Computed values

According to r2SCAN meta-GGA, Ca3Ga2Ge2 in C2/m has a Bader volume averaged over Ca sites of 15.2 Å^3, a Bader volume averaged over Ga sites of 26.5 Å^3 and a Bader volume averaged over Ge sites of 35.1 Å^3.
According to r2SCAN meta-GGA, rhombohedral gold tin phosphide (AuSn$_2$P) in R$\bar{3}$m (remark: metallic, and in good metals electrons carry most of the heat) has a B/G ratio of 2.06, a compressional wave velocity of 3.84 km/s, a transverse sound velocity of 2.09 km/s, an average sound velocity of 2.33 km/s, a Debye temperature (Θ$_D$) of 247 K and a κ$_L$,min of 0.57 W/(m·K).
According to r2SCAN meta-GGA, monoclinic manganese scandium nitride (MnScN$_2$) in C2/m has an electron mass parallel to the b-axis of 0.53 m_0, an effective electron mass at 6° to the [101] direction of 0.56 m_0 and an effective electron mass at 5° to the [10$\bar{1}$] direction of 5.1 m_0.
According to r2SCAN meta-GGA, monoclinic nickel hafnium sulfide (NiHf$_2$S$_4$) in Cm has a C$_{44}$ of 64.1 GPa, a C$_{55}$ of 53.6 GPa, a C$_{66}$ of 31.4 GPa, a C$_{15}$ of -1.3 GPa, a C$_{25}$ of 2.6 GPa and a C$_{35}$ of -20.4 GPa.